Simulation summary

SrCdAsI in R3̄m, No. 166 by PET-OMat-S+D3(BJ) (machine-learned potential) => lowest optical-branch frequency at the BZ center (negative for an imaginary mode) 27.10 1/cm
Ga₂AlP₂As in Cm, No. 8, +1.6% uniaxial strain along [100] by r²SCAN => lowest optical-branch frequency at the BZ center (negative for an imaginary mode) 70.20 1/cm, ε∞ (isotropic average) 9.225, directionally averaged long-wavelength refractive index 3.037
Mo₃SnS₇Te in P3m1, No. 156 by r2SCAN+D3(BJ) => lowest optical-branch frequency at the BZ center (negative for an imaginary mode) 16.12 1/cm
InSe in C2/m by r2SCAN+D3(BJ) => lowest optical-branch frequency at the BZ center (negative for an imaginary mode) 38.42 1/cm
PtN₂O₂ in R3̄m, No. 166, at 3 GPa by HSE06+D3 => lowest optical-branch frequency at the BZ center (negative for an imaginary mode) 73.24 1/cm
Rh₃PtGa₂ in P2/m, No. 10, +3% biaxial strain in the (001) plane, other dimensions held by MACE-MPA-0 (machine-learned potential) => lowest optical-branch frequency at the BZ center (negative for an imaginary mode) 31.44 1/cm
Al4N2AsSb in Pmm2 by r²SCAN => lowest optical-branch frequency at the BZ center (negative for an imaginary mode) 74.40 1/cm
PdO2 in R-3m, on the lattice of NiO2 by r2SCAN+D3(BJ) => lowest optical-branch frequency at the BZ center (negative for an imaginary mode) 550.9 1/cm
Sc₃ZrCu₂ in P4/mmm, No. 123, +1.2% biaxial strain in the (001) plane by GGA-PBEsol => lowest optical-branch frequency at the BZ center (negative for an imaginary mode) 92.85 1/cm
Zn5Si in P-62m by PET-OMat-S (machine-learned potential) => lowest optical-branch frequency at the BZ center (negative for an imaginary mode) 36.65 1/cm
pyrite-type stannic oxide, +0.5% uniaxial strain along [111] by rigid-ion Morse (force field) => lowest optical-branch frequency at the BZ center (negative for an imaginary mode) 128.6 1/cm
CSe in Pnma, at 1.5 GPa by rVV10 => lowest optical-branch frequency at the BZ center (negative for an imaginary mode) -69.53 1/cm